{"formula": "PZT 50/50 (Pb2ZrTiO6)", "sg": "P4mm, No. 99", "xc": "py-sc-fermi, on r2SCAN's energies with HSE06's band edges", "Fermi level at 300 K, above the valence-band top [eV]": 0.88, "log10 of the free holes per cm³ at 300 K": 4.7, "log10 of the dissolved acceptor atoms per cm³": 19.8}
{"formula": "wurtzite ZnO", "sg": "P63mc", "xc": "py-sc-fermi, on r2SCAN's energies with HSE06's band edges", "Fermi level at 300 K, above the valence-band top [eV]": 0.61, "log10 of the free holes per cm³ at 300 K": 9.8, "log10 of the dissolved acceptor atoms per cm³": 19.0}